Relaxed structures from a DFT study of Cl on S's site next to Na on Zn's site in ZnS (F-43m)

They can include metastable forms and reference structures, such as a clean host or a free molecule. Learned potentials proposed many of the starting structures, and made any amorphous part.

A periodic cell (ClNaS127Zn127), relaxed in HSE06:
256
Lattice="-10.8506 10.8506 10.8506 10.8506 -10.8506 10.8506 10.8506 10.8506 -10.8506" pbc="T T T"
Na 10.774 10.774 -10.775
Cl 9.278 9.278 -9.279
Zn 10.984 7.97 -7.97
Zn 7.969 10.984 -7.97
S 9.475 6.739 -6.739
S 6.738 9.475 -6.739
Zn 5.418 5.418 -5.418
Zn 10.858 5.389 -5.39
Zn 8.134 8.134 -5.393
Zn 10.849 10.849 -5.415
Zn 5.389 10.859 -5.39
S 4.067 4.067 -4.067
S 9.489 4.053 -4.054
S 14.911 4.075 -4.075
S 6.775 6.775 -4.061
S 12.207 6.783 -4.07
S 4.053 9.489 -4.054
S 9.495 9.495 -4.064
S 6.783 12.207 -4.07
S 4.075 14.911 -4.076
Zn 5.417 2.706 -2.707
Zn 10.852 2.701 -2.701
Zn 16.276 2.722 -2.722
Zn 2.706 5.417 -2.707
Zn 8.136 5.42 -2.703
Zn 13.564 5.427 -2.711
Zn 5.42 8.136 -2.703
Zn 10.854 8.135 -2.706
Zn 2.701 10.852 -2.701
Zn 8.135 10.854 -2.706
Zn 5.426 13.564 -2.711
Zn 2.722 16.276 -2.722
S 20.234 1.458 -1.458
S 1.458 20.234 -1.458
S 4.064 1.358 -1.359
S 9.49 1.352 -1.353
S 14.924 1.358 -1.359
S 1.358 4.064 -1.359
S 6.78 4.068 -1.356
S 12.207 4.069 -1.356
S 4.068 6.78 -1.356
S 9.495 6.782 -1.356
S 1.352 9.49 -1.353
S 6.782 9.495 -1.356
S 4.069 12.207 -1.356
S 1.358 14.924 -1.359
Zn 5.414 0.004 -0.004
Zn 10.846 -0.001 0
Zn 16.265 -0.002 0.001
Zn 2.724 2.724 0.024
Zn 8.131 2.711 0.002
Zn 13.564 2.713 -0.003
Zn 0.004 5.414 -0.004
Zn 5.437 5.437 0.001
Zn 10.85 5.424 0.002
Zn 2.71 8.131 0.002
Zn 8.144 8.144 0.002
Zn -0.001 10.847 0
Zn 5.424 10.85 0.002
Zn 2.712 13.564 -0.003
Zn -0.002 16.265 0.001
S 17.63 1.37 1.342
S 1.369 17.63 1.342
S 4.072 -1.36 1.36
S 9.491 -1.354 1.353
S 14.914 -1.356 1.356
S 6.777 1.357 1.357
S 12.208 1.354 1.351
S -1.36 4.072 1.36
S 4.097 4.097 1.362
S 9.492 4.067 1.353
S 14.914 4.073 1.352
S 1.357 6.777 1.357
S 6.791 6.791 1.355
S 12.204 6.783 1.357
S -1.354 9.491 1.353
S 4.067 9.492 1.353
S 9.496 9.497 1.359
S 1.354 12.208 1.351
S 6.783 12.204 1.357
S -1.356 14.915 1.355
S 4.073 14.915 1.352
S 1.457 1.458 1.466
Zn 5.428 -2.709 2.708
Zn 10.848 -2.707 2.706
Zn 16.243 -2.716 2.716
Zn 2.757 0.047 2.715
Zn 8.132 0.001 2.71
Zn 13.556 0.003 2.715
Zn 5.428 2.722 2.715
Zn 10.846 2.706 2.704
Zn 16.265 2.728 2.71
Zn 0.047 2.757 2.715
Zn -2.709 5.429 2.708
Zn 2.722 5.428 2.715
Zn 8.138 5.427 2.71
Zn 13.56 5.427 2.712
Zn 0.001 8.132 2.71
Zn 5.427 8.138 2.71
Zn 10.852 8.141 2.718
Zn -2.707 10.849 2.706
Zn 2.705 10.846 2.704
Zn 8.14 10.852 2.718
Zn 0.003 13.557 2.715
Zn 5.427 13.56 2.712
Zn -2.716 16.243 2.716
Zn 2.727 16.265 2.71
S 4.067 -4.066 4.066
S 9.495 -4.059 4.059
S 14.911 -4.075 4.075
S 6.785 -1.357 4.07
S 12.206 -1.355 4.068
S 1.369 -1.343 4.071
S -1.343 1.37 4.071
S 4.108 1.366 4.107
S 9.493 1.353 4.067
S 14.92 1.356 4.067
S -4.066 4.067 4.066
S 1.365 4.108 4.107
S 6.789 4.075 4.074
S 12.208 4.055 4.054
S -1.358 6.785 4.07
S 4.074 6.789 4.074
S 9.493 6.78 4.065
S -4.059 9.495 4.059
S 1.353 9.494 4.067
S 6.78 9.493 4.065
S -1.356 12.207 4.068
S 4.055 12.208 4.054
S -4.076 14.911 4.075
S 1.356 14.92 4.067
Zn 5.425 -5.423 5.423
Zn 10.849 -5.414 5.413
Zn 2.728 -2.711 5.436
Zn 8.14 -2.712 5.423
Zn 13.553 -2.714 5.43
Zn 5.448 -0.001 5.441
Zn 10.848 -0.001 5.426
Zn -2.711 2.728 5.436
Zn 2.722 2.722 5.424
Zn 8.138 2.71 5.423
Zn 13.561 2.713 5.424
Zn -5.423 5.425 5.423
Zn -0.001 5.449 5.441
Zn 5.427 5.428 5.425
Zn 10.85 5.409 5.402
Zn -2.712 8.14 5.423
Zn 2.709 8.139 5.423
Zn 8.142 8.142 5.422
Zn -5.414 10.849 5.413
Zn -0.001 10.848 5.426
Zn 5.409 10.85 5.402
Zn -2.715 13.553 5.43
Zn 2.713 13.561 5.424
S 12.216 6.743 6.742
S 6.743 12.216 6.742
S 9.488 -6.753 6.753
S 6.776 -4.061 6.776
S 12.206 -4.07 6.782
S 4.073 -1.353 6.786
S 9.497 -1.359 6.783
S 1.358 1.358 6.777
S 6.796 1.357 6.795
S 12.206 1.356 6.781
S -1.353 4.073 6.786
S 4.075 4.075 6.79
S 9.498 4.064 6.777
S -4.061 6.776 6.776
S 1.357 6.796 6.796
S 6.784 6.785 6.783
S -6.753 9.488 6.753
S -1.359 9.497 6.783
S 4.064 9.498 6.777
S 9.49 9.49 6.778
S -4.07 12.206 6.782
S 1.356 12.207 6.781
Zn 10.826 -8.127 8.126
Zn 8.135 -5.423 8.128
Zn 5.427 -2.712 8.141
Zn 10.848 -2.72 8.14
Zn 2.712 0.002 8.137
Zn 8.146 -0.005 8.145
Zn 0.002 2.713 8.137
Zn 5.426 2.71 8.137
Zn 10.853 2.713 8.138
Zn -2.712 5.427 8.141
Zn 2.71 5.427 8.137
Zn 8.14 5.415 8.123
Zn -5.423 8.135 8.128
Zn -0.005 8.146 8.145
Zn 5.414 8.14 8.122
Zn 10.898 8.135 8.093
Zn -8.127 10.826 8.126
Zn -2.72 10.849 8.14
Zn 2.713 10.853 8.138
Zn 8.135 10.898 8.093
S 6.743 -6.742 9.485
S 4.055 -4.054 9.493
S 9.493 -4.074 9.494
S 1.354 -1.351 9.493
S 6.783 -1.357 9.497
S -1.352 1.354 9.493
S 4.069 1.356 9.494
S 9.499 1.358 9.496
S -4.054 4.055 9.493
S 1.356 4.069 9.494
S 6.783 4.069 9.494
S -6.743 6.743 9.485
S -1.357 6.783 9.497
S 4.069 6.783 9.494
S 9.508 6.779 9.481
S -4.074 9.493 9.494
S 1.357 9.499 9.496
S 6.779 9.508 9.481
Zn 7.97 7.97 10.717
Zn 8.135 -8.093 10.803
Zn 8.14 -2.718 10.849
Zn 2.701 2.701 10.849
Zn 8.135 2.706 10.847
Zn 5.389 5.389 10.842
Zn -8.094 8.135 10.803
Zn -2.718 8.141 10.849
Zn 2.706 8.135 10.847
Zn 5.409 -5.402 10.851
Zn 2.705 -2.704 10.855
Zn -0.001 -0.001 10.854
Zn 5.424 -0.003 10.851
Zn -2.704 2.706 10.855
Zn -5.402 5.409 10.851
Zn -0.003 5.424 10.851
S 6.78 -4.065 12.208
S 4.067 -1.354 12.209
S 1.352 1.352 12.211
S 6.782 1.356 12.206
S -1.354 4.067 12.209
S 4.053 4.053 12.212
S 6.738 6.739 12.226
S -4.066 6.78 12.208
S 1.356 6.782 12.206
Zn 5.427 -2.71 13.562
Zn 2.71 -0.002 13.57
Zn -0.002 2.711 13.57
Zn 5.42 2.703 13.565
Zn -2.711 5.427 13.562
Zn 2.702 5.42 13.565
S 4.074 -4.074 14.911
S 1.356 -1.358 14.924
S -1.358 1.357 14.924
S 4.068 1.356 14.92
S -4.074 4.074 14.911
S 1.356 4.068 14.92
Zn 2.722 -2.716 16.273
Zn 0.004 0.004 16.287
Zn -2.716 2.722 16.273
Zn 2.706 2.706 16.284
S 1.358 1.358 17.637

A periodic cell (ClNaS127Zn127), relaxed in DD-r2SCAN (18.4% exact exchange):
256
Lattice="-10.7866 10.7866 10.7866 10.7866 -10.7866 10.7866 10.7866 10.7866 -10.7866" pbc="T T T"
Na 10.702 10.702 -10.702
Cl 9.22 9.22 -9.22
Zn 10.916 7.923 -7.923
Zn 7.923 10.917 -7.923
S 9.418 6.698 -6.698
S 6.698 9.418 -6.698
Zn 5.385 5.386 -5.386
Zn 10.794 5.357 -5.357
Zn 8.085 8.086 -5.361
Zn 5.357 10.795 -5.357
S 14.822 4.051 -4.051
S 4.05 14.823 -4.051
S 4.042 4.043 -4.043
S 9.433 4.029 -4.029
S 6.734 6.735 -4.036
S 12.134 6.744 -4.046
S 4.028 9.433 -4.029
S 9.438 9.439 -4.04
S 6.744 12.135 -4.046
Zn 5.385 2.691 -2.69
Zn 10.787 2.685 -2.685
Zn 16.18 2.706 -2.706
Zn 2.69 5.386 -2.69
Zn 8.088 5.388 -2.687
Zn 13.483 5.395 -2.694
Zn 5.388 8.088 -2.687
Zn 10.789 8.088 -2.69
Zn 2.684 10.788 -2.685
Zn 8.087 10.79 -2.69
Zn 5.395 13.484 -2.694
Zn 2.705 16.181 -2.706
S 4.04 1.35 -1.35
S 14.835 1.351 -1.351
S 20.117 1.448 -1.447
S 1.35 4.041 -1.35
S 1.35 14.836 -1.351
S 1.447 20.117 -1.447
S 9.433 1.344 -1.344
S 6.74 4.044 -1.348
S 12.134 4.045 -1.348
S 4.043 6.74 -1.348
S 9.439 6.742 -1.348
S 1.344 9.434 -1.344
S 6.742 9.439 -1.348
S 4.045 12.135 -1.348
Zn 5.381 0.004 -0.004
Zn 10.782 -0.001 0.001
Zn 16.169 -0.001 0.001
Zn 2.707 2.707 0.022
Zn 8.082 2.694 0.002
Zn 13.483 2.697 -0.003
Zn 0.003 5.382 -0.004
Zn 5.404 5.405 0.001
Zn 10.786 5.392 0.003
Zn 2.694 8.083 0.002
Zn 8.096 8.096 0.002
Zn -0.001 10.783 0.001
Zn 5.392 10.786 0.003
Zn 2.696 13.484 -0.003
Zn -0.001 16.169 0.001
S 9.435 -1.346 1.346
S 14.827 -1.348 1.348
S 6.736 1.348 1.35
S 12.136 1.346 1.343
S 17.527 1.36 1.334
S 9.435 4.043 1.346
S 14.826 4.049 1.345
S 1.348 6.737 1.35
S 12.131 6.743 1.349
S 6.751 6.751 1.347
S -1.347 9.435 1.346
S 4.043 9.436 1.346
S 1.345 12.136 1.343
S 6.743 12.132 1.349
S -1.348 14.827 1.348
S 4.049 14.827 1.345
S 1.36 17.527 1.334
S 4.048 -1.353 1.353
S -1.353 4.049 1.353
S 4.072 4.073 1.354
S 9.44 9.441 1.351
S 1.447 1.447 1.456
Zn 5.397 -2.693 2.693
Zn 10.784 -2.69 2.691
Zn 16.147 -2.701 2.701
Zn 2.74 0.046 2.699
Zn 8.084 0.001 2.694
Zn 13.476 0.003 2.699
Zn 0.045 2.741 2.699
Zn 5.394 2.705 2.7
Zn 10.781 2.689 2.688
Zn 16.17 2.711 2.694
Zn -2.694 5.397 2.693
Zn 2.705 5.395 2.7
Zn 8.089 5.395 2.694
Zn 13.48 5.395 2.696
Zn 0.001 8.084 2.694
Zn 5.394 8.09 2.694
Zn 10.787 8.092 2.702
Zn -2.691 10.785 2.691
Zn 2.689 10.782 2.688
Zn 8.092 10.788 2.702
Zn 0.003 13.477 2.699
Zn 5.395 13.48 2.696
Zn -2.701 16.147 2.701
Zn 2.71 16.17 2.694
S 4.042 -4.042 4.042
S 9.439 -4.035 4.035
S 1.36 -1.334 4.046
S 6.745 -1.35 4.047
S 12.134 -1.347 4.045
S 9.437 1.345 4.043
S 14.832 1.348 4.043
S -1.334 1.36 4.046
S -4.042 4.043 4.042
S 12.135 4.03 4.03
S -1.35 6.746 4.047
S 9.436 6.74 4.041
S -4.036 9.44 4.035
S 1.345 9.438 4.043
S 6.739 9.437 4.041
S -1.348 12.135 4.045
S 4.03 12.136 4.03
S 1.348 14.833 4.043
S 14.822 -4.052 4.052
S 4.083 1.357 4.083
S 1.356 4.084 4.083
S 6.748 4.05 4.05
S 4.05 6.749 4.05
S -4.052 14.822 4.052
Zn 5.393 -5.391 5.391
Zn 10.785 -5.382 5.382
Zn 2.71 -2.694 5.403
Zn 8.092 -2.697 5.392
Zn 13.473 -2.698 5.399
Zn -0.001 -0.001 5.404
Zn 5.416 -0.001 5.41
Zn 10.783 -0.001 5.394
Zn -2.694 2.711 5.403
Zn 2.705 2.706 5.392
Zn 8.09 2.694 5.391
Zn 13.481 2.697 5.392
Zn -5.392 5.393 5.391
Zn -0.002 5.417 5.41
Zn 5.395 5.396 5.394
Zn 10.785 5.376 5.37
Zn -2.697 8.093 5.392
Zn 2.693 8.09 5.391
Zn 8.093 8.094 5.39
Zn -5.383 10.786 5.382
Zn -0.001 10.784 5.394
Zn 5.376 10.786 5.37
Zn -2.699 13.473 5.399
Zn 2.697 13.481 5.392
S 9.432 -6.714 6.714
S 6.736 -4.038 6.737
S 12.134 -4.046 6.743
S 9.441 -1.351 6.744
S 4.049 -1.345 6.746
S 12.134 1.348 6.741
S 1.35 1.351 6.738
S -1.345 4.049 6.746
S 9.441 4.04 6.738
S -4.038 6.737 6.737
S 6.744 6.745 6.744
S 12.143 6.703 6.703
S -6.715 9.433 6.714
S -1.351 9.441 6.744
S 4.04 9.442 6.738
S 9.434 9.434 6.738
S -4.047 12.134 6.743
S 1.348 12.135 6.741
S 6.703 12.144 6.703
S 6.756 1.349 6.756
S 4.05 4.051 6.75
S 1.349 6.757 6.756
Zn 10.832 8.088 8.046
Zn 8.087 10.832 8.046
Zn 10.764 -8.079 8.08
Zn 8.087 -5.392 8.082
Zn 5.395 -2.696 8.093
Zn 10.784 -2.704 8.092
Zn 2.696 0.003 8.09
Zn 8.098 -0.005 8.097
Zn 0.002 2.697 8.089
Zn 5.394 2.695 8.09
Zn 10.789 2.697 8.09
Zn -2.697 5.395 8.093
Zn 2.694 5.395 8.09
Zn 8.092 5.384 8.076
Zn -5.392 8.087 8.082
Zn -0.006 8.099 8.097
Zn 5.383 8.093 8.076
Zn -8.08 10.765 8.08
Zn -2.704 10.785 8.093
Zn 2.697 10.789 8.09
S 6.703 -6.703 9.43
S 4.03 -4.03 9.437
S 9.436 -4.05 9.438
S 1.345 -1.343 9.437
S 6.743 -1.349 9.441
S -1.344 1.346 9.437
S 4.045 1.348 9.439
S 9.443 1.35 9.441
S -4.031 4.031 9.437
S 1.348 4.045 9.439
S 6.743 4.046 9.439
S -6.703 6.703 9.43
S -1.35 6.743 9.441
S 4.046 6.744 9.439
S 9.452 6.741 9.426
S -4.05 9.437 9.438
S 1.349 9.444 9.441
S 6.74 9.453 9.426
Zn 8.087 -8.046 10.741
Zn 7.923 7.924 10.657
Zn -8.046 8.088 10.741
Zn 5.376 -5.37 10.788
Zn 2.689 -2.688 10.792
Zn 8.092 -2.702 10.785
Zn -0.001 -0.001 10.791
Zn 5.392 -0.003 10.787
Zn -2.688 2.689 10.792
Zn 2.684 2.685 10.785
Zn 8.087 2.69 10.783
Zn -5.37 5.377 10.788
Zn -0.003 5.392 10.787
Zn 5.357 5.357 10.779
Zn -2.703 8.092 10.785
Zn 2.69 8.088 10.783
S 6.739 -4.041 12.137
S 4.043 -1.345 12.137
S 1.344 1.344 12.14
S 6.742 1.348 12.134
S -1.346 4.043 12.137
S 4.028 4.029 12.14
S -4.042 6.74 12.136
S 1.348 6.742 12.134
S 6.698 6.698 12.155
Zn 5.394 -2.694 13.483
Zn 2.694 -0.002 13.491
Zn -0.003 2.694 13.491
Zn 5.388 2.687 13.485
Zn -2.694 5.395 13.483
Zn 2.686 5.388 13.485
S 4.05 -4.05 14.824
S 1.348 -1.35 14.836
S -1.35 1.348 14.836
S 4.043 1.348 14.833
S 1.347 4.044 14.833
S -4.05 4.05 14.824
Zn 2.705 -2.7 16.179
Zn 0.003 0.004 16.192
Zn -2.7 2.705 16.179
Zn 2.69 2.691 16.188
S 1.35 1.35 17.533

A periodic cell (ClNaS127Zn127), relaxed in r2SCAN:
256
Lattice="-10.7804 10.7804 10.7804 10.7804 -10.7804 10.7804 10.7804 10.7804 -10.7804" pbc="T T T"
Na 10.688 10.688 -10.688
Cl 9.207 9.208 -9.208
Zn 10.913 7.914 -7.914
Zn 7.914 10.913 -7.914
S 9.411 6.692 -6.692
S 6.691 9.412 -6.692
Zn 5.382 5.383 -5.383
Zn 10.788 5.353 -5.353
Zn 8.081 8.081 -5.357
Zn 5.352 10.789 -5.353
Zn 10.779 10.779 -5.379
S 4.04 4.04 -4.04
S 9.427 4.026 -4.026
S 14.814 4.049 -4.049
S 6.73 6.731 -4.033
S 12.128 6.74 -4.043
S 4.025 9.428 -4.026
S 9.433 9.434 -4.038
S 6.739 12.128 -4.043
S 4.048 14.815 -4.049
Zn 5.382 2.689 -2.689
Zn 10.782 2.683 -2.683
Zn 16.171 2.704 -2.704
Zn 2.688 5.383 -2.689
Zn 8.083 5.385 -2.685
Zn 13.476 5.392 -2.693
Zn 5.384 8.084 -2.685
Zn 10.783 8.083 -2.689
Zn 2.682 10.782 -2.683
Zn 8.082 10.784 -2.689
Zn 5.391 13.476 -2.693
Zn 2.704 16.172 -2.704
S 20.107 1.447 -1.447
S 1.447 20.107 -1.447
S 4.038 1.35 -1.35
S 9.428 1.343 -1.343
S 14.827 1.35 -1.35
S 1.349 4.038 -1.35
S 6.736 4.042 -1.347
S 12.128 4.043 -1.347
S 4.041 6.737 -1.347
S 9.434 6.738 -1.347
S 1.343 9.428 -1.343
S 6.738 9.434 -1.347
S 4.042 12.128 -1.347
S 1.349 14.828 -1.35
Zn 5.378 0.004 -0.004
Zn 10.776 -0.001 0.001
Zn 16.159 -0.001 0.001
Zn 2.706 2.707 0.022
Zn 8.078 2.693 0.002
Zn 13.476 2.695 -0.002
Zn 0.003 5.379 -0.004
Zn 5.402 5.402 0.001
Zn 10.78 5.389 0.003
Zn 2.692 8.078 0.002
Zn 8.091 8.092 0.002
Zn -0.001 10.777 0.001
Zn 5.389 10.78 0.003
Zn 10.779 10.78 0.004
Zn 2.695 13.477 -0.002
Zn -0.002 16.16 0.001
S 9.429 -1.345 1.345
S 14.818 -1.347 1.347
S 6.732 1.348 1.349
S 12.129 1.345 1.342
S 17.517 1.361 1.332
S 9.43 4.041 1.345
S 14.818 4.047 1.344
S 1.347 6.733 1.349
S 6.747 6.748 1.346
S 12.125 6.74 1.348
S -1.346 9.43 1.345
S 4.04 9.431 1.345
S 1.345 12.129 1.342
S 6.739 12.125 1.348
S -1.347 14.818 1.347
S 4.046 14.819 1.344
S 1.36 17.518 1.332
S 4.046 -1.351 1.351
S -1.352 4.046 1.351
S 4.07 4.071 1.353
S 9.435 9.435 1.351
S 1.447 1.447 1.454
Zn 5.393 -2.691 2.691
Zn 10.778 -2.689 2.689
Zn 16.137 -2.699 2.699
Zn 2.739 0.047 2.697
Zn 8.079 0.002 2.693
Zn 13.469 0.004 2.698
Zn 0.046 2.74 2.697
Zn 5.391 2.704 2.698
Zn 10.775 2.688 2.686
Zn 16.161 2.709 2.693
Zn -2.692 5.394 2.691
Zn 2.703 5.392 2.698
Zn 8.085 5.392 2.692
Zn 13.472 5.392 2.695
Zn 0.001 8.08 2.693
Zn 5.391 8.086 2.692
Zn 10.781 8.088 2.701
Zn -2.689 10.779 2.689
Zn 2.687 10.775 2.686
Zn 8.087 10.782 2.701
Zn 0.003 13.469 2.698
Zn 5.392 13.473 2.695
Zn -2.7 16.138 2.699
Zn 2.709 16.162 2.693
S 4.04 -4.039 4.04
S 9.434 -4.033 4.033
S 14.813 -4.05 4.05
S 1.36 -1.332 4.044
S 6.741 -1.349 4.044
S 12.127 -1.346 4.042
S 9.432 1.345 4.041
S 14.823 1.348 4.041
S -1.332 1.361 4.044
S -4.04 4.041 4.04
S 6.745 4.048 4.048
S 12.128 4.028 4.028
S -1.349 6.742 4.044
S 4.048 6.745 4.048
S 9.431 6.736 4.039
S -4.033 9.434 4.033
S 1.344 9.432 4.041
S 6.736 9.432 4.039
S -1.347 12.128 4.042
S 4.028 12.129 4.028
S -4.05 14.813 4.05
S 1.347 14.824 4.041
S 4.081 1.356 4.081
S 1.356 4.082 4.081
Zn 5.39 -5.388 5.388
Zn 10.779 -5.378 5.378
Zn 2.709 -2.693 5.4
Zn 8.088 -2.695 5.389
Zn 13.465 -2.696 5.396
Zn 5.414 -0.001 5.407
Zn 10.777 0 5.391
Zn -2.693 2.709 5.4
Zn 2.704 2.704 5.389
Zn 8.085 2.692 5.388
Zn 13.473 2.696 5.389
Zn -5.388 5.39 5.388
Zn -0.002 5.414 5.407
Zn 5.392 5.393 5.39
Zn 10.779 5.373 5.366
Zn -2.695 8.088 5.389
Zn 2.692 8.086 5.388
Zn 8.089 8.089 5.387
Zn -5.379 10.779 5.378
Zn -0.001 10.778 5.391
Zn 5.373 10.779 5.366
Zn -2.697 13.465 5.396
Zn 2.695 13.473 5.389
S 9.427 -6.71 6.71
S 6.732 -4.035 6.732
S 12.127 -4.044 6.739
S 4.046 -1.344 6.742
S 9.435 -1.35 6.74
S 12.127 1.348 6.738
S 1.349 1.35 6.733
S -1.344 4.047 6.742
S 4.048 4.049 6.746
S 9.436 4.038 6.734
S -4.036 6.733 6.732
S 6.74 6.741 6.74
S 12.136 6.699 6.699
S -6.71 9.427 6.71
S -1.35 9.436 6.74
S 4.038 9.437 6.734
S 9.429 9.429 6.734
S -4.044 12.127 6.739
S 1.347 12.128 6.738
S 6.699 12.137 6.699
S 6.752 1.349 6.752
S 1.348 6.753 6.752
Zn 10.827 8.083 8.041
Zn 8.083 10.827 8.041
Zn 10.758 -8.074 8.074
Zn 8.082 -5.388 8.077
Zn 5.392 -2.695 8.088
Zn 10.778 -2.702 8.088
Zn 2.695 0.003 8.084
Zn 8.094 -0.005 8.093
Zn 0.002 2.695 8.084
Zn 5.391 2.693 8.085
Zn 10.782 2.696 8.085
Zn -2.695 5.392 8.088
Zn 2.692 5.392 8.085
Zn 8.087 5.381 8.071
Zn -5.389 8.082 8.077
Zn -0.006 8.094 8.093
Zn 5.38 8.088 8.071
Zn -8.074 10.759 8.074
Zn -2.703 10.779 8.088
Zn 2.696 10.783 8.085
S 6.699 -6.699 9.424
S 4.028 -4.027 9.432
S 9.431 -4.048 9.433
S 1.345 -1.342 9.432
S 6.739 -1.348 9.436
S -1.343 1.345 9.432
S 4.042 1.347 9.433
S 9.438 1.349 9.435
S -4.028 4.028 9.432
S 1.347 4.043 9.433
S 6.739 4.043 9.433
S -6.699 6.699 9.424
S -1.349 6.74 9.436
S 4.043 6.74 9.433
S 9.448 6.737 9.42
S -4.048 9.432 9.433
S 1.348 9.438 9.435
S 6.736 9.449 9.42
Zn 7.914 7.914 10.647
Zn 8.083 -8.041 10.734
Zn -8.041 8.083 10.734
Zn 5.373 -5.366 10.782
Zn 2.687 -2.686 10.786
Zn 8.087 -2.701 10.779
Zn 5.389 -0.003 10.781
Zn -2.687 2.688 10.786
Zn 2.682 2.683 10.779
Zn 8.082 2.689 10.777
Zn -5.367 5.373 10.782
Zn -0.003 5.389 10.781
Zn 5.352 5.353 10.772
Zn -2.701 8.088 10.779
Zn 2.688 8.083 10.777
S 6.736 -4.039 12.129
S 4.04 -1.345 12.13
S 1.343 1.343 12.133
S 6.738 1.347 12.127
S -1.345 4.041 12.13
S 4.025 4.026 12.133
S -4.039 6.736 12.129
S 1.347 6.738 12.127
S 6.691 6.692 12.149
Zn 5.391 -2.692 13.475
Zn 2.692 -0.002 13.483
Zn -0.003 2.693 13.483
Zn 5.384 2.685 13.477
Zn -2.693 5.392 13.475
Zn 2.684 5.385 13.477
S 4.048 -4.048 14.816
S 1.347 -1.349 14.828
S -1.349 1.348 14.828
S 4.041 1.347 14.824
S -4.048 4.048 14.816
S 1.346 4.042 14.824
Zn 2.703 -2.698 16.169
Zn 0.003 0.004 16.182
Zn -2.699 2.704 16.169
Zn 2.689 2.689 16.178
S 1.349 1.35 17.523
